First-principles data

Formula & Symmetry & Functional & Result \\
\hline
Zn$_2$SnGeP$_4$ & No. 82 & r²SCAN & shear modulus 49 GPa; tensile modulus 121 GPa \\
FePt$_2$N & No. 129 & r²SCAN & average volume per atom 12.6 Å³ per atom \\